Computed values

O_i[0] in rhombohedral La2CuSi [R3m] (32 atoms per supercell) was studied in DFT (PBEsol), where its average DOS within approximately ±0.4 eV of the Fermi level equals 0.619 states/eV per atom.

orthorhombic CrAu5 [Cmmm] was studied in DFT (PBEsol), where its average DOS within approximately ±0.4 eV of the Fermi level equals 0.421 states/eV per atom and its largest local spin magnetic moment μ_spin equals 3.647 Bohr magnetons.

A neutral Mg vacancy in Mg2NiIn8 [P4/mmm] (33-atom cell) was studied in DFT (PBEsol), where its average DOS within approximately ±0.4 eV of the Fermi level equals 0.416 states/eV per atom.

Cu2Sb-type manganese aluminum germanide [P4/nmm] was studied in mBEEF, where its average DOS within approximately ±0.4 eV of the Fermi level equals 0.331 states/eV per atom, its spin polarisation of the electronic states near the Fermi level equals 30.89 % and its largest local spin magnetic moment μ_spin equals 2.509 Bohr magnetons. In experiments on it, the ordered moment is 1.7 μB (Cu2Sb type, for Mn, M(I) site).

A neutral Sb vacancy in Y4SbBi3 [P2/c] (32-atom cell) was studied in DFT-LDA (remark: doubtful: the average over energy may be far from the value at the Fermi level itself, and can even change the other way), where its average DOS within approximately ±0.4 eV of the Fermi level equals 0.273 states/eV per atom.

monoclinic TiTaO4 [P2/c] was studied in r2SCAN meta-GGA, where its average DOS within approximately ±0.4 eV of the Fermi level equals 0.278 states/eV per atom, its spin polarisation of the electronic states near the Fermi level equals 93.99 % and its largest local spin magnetic moment μ_spin equals 0.710 Bohr magnetons.

Within AM05, monoclinic Pd8BiP3 [Cm] is found to have an average DOS within approximately ±0.4 eV of the Fermi level of 0.362 states/eV per atom.

Within r2SCAN meta-GGA, ScPdIn2 [C2/m] is found to have an average DOS within approximately ±0.4 eV of the Fermi level of 0.548 states/eV per atom.